{"formula": "a-(La₂O₃)₀.₆(ZrO₂)₀.₄", "xc": "r2SCAN meta-GGA", "remark": "a learned potential made the glass", "static dielectric constant": 26.3}